Computed values

We ran r2SCAN meta-GGA on monoclinic LaVOTe2 [C2/m, #12] and found that its EFG tensor eigenvalue Vzz for La is 13.6 ×10²¹ V/m², its electric field gradient asymmetry η at the lanthanum nucleus is 0.52, its magnitude of e²qQ/h at the La site is 67.7 MHz, its highest La NQR frequency is 14.1 MHz, its EFG tensor eigenvalue Vzz for O is 1.94 ×10²¹ V/m² and its electric field gradient asymmetry η at the oxygen nucleus is 0.90. We ran r2SCAN meta-GGA on tetragonal Rh-Pd compound Rh5Pd [P4/mmm, #123] and found that its average Bader volume per Rh atom is 13.8 Å³ and its average Bader volume per Pd atom is 14.3 Å³. We ran r2SCAN meta-GGA on tetragonal Rh-Ir-Zn compound Rh3IrZn2 [P4/mmm, #123] and found that its unscreened free-carrier plasma energy ħω_p is 5.52 eV, its smallest eigenvalue of the unscreened plasma frequency tensor is 4.22 eV, its energy of the lowest plasmon mode is 22.14 eV, its plasmonic figure of merit −ε′/ε″ at 633 nm is 0.42, its solar-weighted absorptance of an optically thick sample is 28 % and its VLT (10 nm film) is 15 %. We ran r2SCAN+U on tetragonal potassium cobalt oxide (KCoO2) [P4/nmm, #129] and found that its modulus of elasticity in shear is 20.2 GPa, its tensile modulus is 55.5 GPa, its ν is 0.38, its density is 3.78 g cm⁻³, its bulk modulus under hydrostatic loading is 71.9 GPa and its elastic anisotropy (universal index) is 22. Experimentally, it has a density of 3.65 g/cm³ (tetragonal, powder, directly measured, not X-ray density). When orthorhombic Ca-Al-Sn compound Ca8AlSn2 [Immm, #71] is calculated with r2SCAN meta-GGA, the ε1 at 633 nm is 2.9 and the ε″(633 nm) is 18. When hexagonal scandium arsenide (Sc2As) [P-62m, #189] is calculated with r2SCAN meta-GGA, the nearest-neighbour Sc–As distance is 2.70 Å. We ran r2SCAN meta-GGA on CaYCuZn [P4mm] and found that its DOS at the Fermi level is 0.58 per eV per atom. We ran r2SCAN meta-GGA on VMn2Pd6 [Fmmm] and found that its magnitude of e²qQ/h at the Mn site is 13.4 MHz and its highest Mn NQR frequency is 3.99 MHz. When trigonal potassium cadmium neptunium chloride (KCdNpCl6) [P-31c, #163] is calculated with r2SCAN+U, the calculated minimum direct band gap is 2.84 eV and the calculated band gap in the presence of spin-orbit coupling is 2.51 eV. When tetragonal lead lanthanum sulfide (PbLa2S4) [I-42d, #122] is calculated with r2SCAN shifted to the HSE06 gap, the optical absorption edge at 1 μm⁻¹ (direct transitions only) is 3.11 eV, the calculated absorption onset relative to the band gap is 0.32 eV, the optical absorption edge at 10 μm⁻¹ (direct transitions only) is 3.45 eV, the α_direct at λ = 589 nm is 0.00 per μm and the theoretical maximum power conversion efficiency of a 0.5 μm thick solar cell from direct absorption is 3.0 %. When monoclinic Ti-Ta-Mo compound Ti4TaMo [C2/m, #12] is calculated with r2SCAN meta-GGA, the EFG tensor eigenvalue Vzz for Ta is 11.8 ×10²¹ V/m², the electric field gradient asymmetry η at the tantalum nucleus is 0.33, the magnitude of e²qQ/h at the Ta site is 906 MHz, the highest Ta NQR frequency is 192 MHz, the EFG tensor eigenvalue Vzz for Mo is 6.15 ×10²¹ V/m² and the electric field gradient asymmetry η at the molybdenum nucleus is 0.65. We ran r2SCAN+rVV10 on trigonal vanadium sulfide (V5S8) [P312, #149] (remark: metallic, and in good metals electrons carry most of the heat) and found that its B/G is 1.34, its longitudinal sound velocity vL is 5.79 km/s, its S-wave velocity VS is 3.54 km/s, its vm is 3.91 km/s, its TD is 460 K and its κph,min is 1.1 W/(m·K). When triclinic AuSiF6 [P-1, #2] is calculated with r2SCAN shifted to the HSE06 gap, the RI at 589 nm (vibration direction 62° from b) is 1.49, the refractive index at 589 nm at 12° to the c axis is 1.62 and the n(589 nm) at 24° from the a axis is 1.65. When rhombohedral radium scandium oxide (Ra3Sc4O9) [R-3m, #166] is calculated with r2SCAN meta-GGA, the calculated minimum direct band gap is 4.15 eV and the calculated band gap in the presence of spin-orbit coupling is 3.97 eV. When Hf4Zn2CN [P-3m1] is calculated with r2SCAN meta-GGA, the ρλ along the worst axis is 57.8 ×10⁻¹⁶ Ω m². When Ni2Pd2Pt5 [C2/m] is calculated with r2SCAN meta-GGA, the average Ni Bader charge is 0.51 e, the average Pd Bader charge is 0.02 e and the average Pt Bader charge is -0.21 e. We ran r2SCAN meta-GGA on La8Zn [I4/mmm] and found that its formation energy is 0.0 eV/atom. We ran r2SCAN+rVV10 on monoclinic BaGeAs2 [C2/c, #15] and found that its hole effective mass perpendicular to the bc plane is 0.62 mₑ, its effective mass of holes in the b direction is 0.72 mₑ and its c-axis hole effective mass is 2.2 mₑ. We ran r2SCAN meta-GGA on tetragonal La-Ru-Zn-Ga compound LaRuZnGa2 [P4/mmm, #123] and found that its EFG tensor eigenvalue Vzz for La is 1.44 ×10²¹ V/m², its electric field gradient asymmetry η at the lanthanum nucleus is 0.00, its magnitude of e²qQ/h at the La site is 7.15 MHz, its highest La NQR frequency is 1.53 MHz, its EFG tensor eigenvalue Vzz for Ru is -0.61 ×10²¹ V/m² and its electric field gradient asymmetry η at the ruthenium nucleus is 0.00. We ran r2SCAN meta-GGA on tetragonal CrMn2GeN [P-4m2, #115] and found that its magnitude of e²qQ/h at the Mn site is 60.7 MHz, its highest Mn NQR frequency is 17.9 MHz, its EFG tensor eigenvalue Vzz for Ge is -0.47 ×10²¹ V/m², its electric field gradient asymmetry η at the germanium nucleus is 0.00, its magnitude of e²qQ/h at the Ge site is 2.22 MHz and its highest Ge NQR frequency is 0.370 MHz. When monoclinic cesium calcium bromide (Cs2Ca3Br8) [C2/m, #12] is calculated with r2SCAN+rVV10, the ΔE(VB1–VB2) is 0.00 eV. We ran r2SCAN shifted to the HSE06 gap on BiAlO3 [P4mm] and found that its refractive index at 589 nm (E ⊥ c) is 2.40 and its index of refraction for c-polarized light (589 nm) is 2.20. When cubic silver rhodium selenide (AgRh5Se8) [F-43m, #216] is calculated with r2SCAN meta-GGA, the bulk modulus under hydrostatic loading is 95.1 GPa. We ran r2SCAN+U on CoTa2O6 [P42/mnm] and found that its valence-band hole effective mass within the ab plane is 4.4 mₑ and its c-axis hole effective mass is 14 mₑ.